With r2SCAN-L, we obtain for Ca4TeSI2 [P2/m] an electronic DOS in a window of about ±0.2 eV centered on the Fermi energy of 0.472 states/eV per atom. With HSE06 hybrid DFT, we obtain for PdNi5 [P-6m2, No. 187] an electronic DOS in a window of about ±0.2 eV centered on the Fermi energy of 0.359 states/eV per atom, a spin polarization around the Fermi energy of -31.88 % and a maximum spin magnetic moment on a single atom of 1.145 μB.